Simulation summary

According to LAK on r2SCAN geometries, an O atom (bonded to 3 Ga at 1.83 to 1.85 Å) in amorphous-phase Ga2O3 (defect-free, quenched sample 8) (remark: such values missed their lab check; a learned potential made the glass) has an electric quadrupole coupling constant C_Q of the O-17 nucleus of 4.79 MHz.

According to LAK on r2SCAN geometries, an O atom (bonded to 4 In at 2.21 to 2.29 Å) in In-Zn-O in the amorphous phase (In:Zn at. ratio 5:1) (defect-free, quenched sample 7) (remark: such values missed their lab check; a learned potential made the glass) has an electric quadrupole coupling constant C_Q of the O-17 nucleus of 2.34 MHz.